Simulation summary

cubic RhAl (rhodium aluminide) [No. 221], Sn diffusion via vacancies, starting from Sn on Rh's site and a vacancy of Rh, whose lowest pair has Sn moved to Al's site by optB86b-vdW on r2SCAN geometries (remark: not checked against measurements; an upper bound; activation energies built on it missed their lab check) → 3D migration barrier 3.32 eV, E_saddle,max (solute hops) − E_min (solute–vacancy pair) 0.98 eV
reaction RuCp2* → Ru(cyclo[CCHCHCHCH])(Cp)* + H* on Ru(0001) precovered with 7.5 CO per nm², 1.59 nm² cell by r2SCAN+rVV10//rev-vdW-DF2 (remark: the same calculation in rev-vdW-DF2 missed its lab check on clean surfaces' barriers; any barrier to entering the layer is left out) → transition-state energy referenced to the vapor-phase reactant -1.35 eV
Si0.5Ge0.5(100)-(2×1), with one Cl on each dimer atom, etch step (*Si)GeCl3 + *Si-Cl → *Si-*Si + GeCl4(g), where the two that stay were already bonded before the step (GeCl4 leaving, with a neighbour's Cl; once the site has reacted with 2 HCl), at the Ge that starts bonded to Cl at 2.15, Cl at 2.15, Cl at 2.15 and Si at 2.43 Å, whose 2.43 Å bond breaks, 1.22 nm² cell by rev-vdW-DF2//r2SCAN+rVV10 (remark: r2SCAN+rVV10 missed its lab check on desorption; includes the strain of a crowded layer; may include the relief of strain in an etched pit; one random arrangement of the alloy) → net energy change of the reaction ending in isolated products 1.77 eV
(O₂)_i in a-GaZnO (Ga:Zn = 2:1), at a site beside a void where it rests at charge 0 as a triplet O2 molecule, with O bonded to no metal, and O bonded to no metal by HSE06 (relaxed in HSE06) (remark: a learned potential made the glass; not checked against measurements, and a related check on crystals missed; one site in one model) → (0/2-) CTL below the CBM 1.08 eV, (0/1-) CTL below the CBM 0.90 eV, (1-/2-) CTL below the CBM 1.26 eV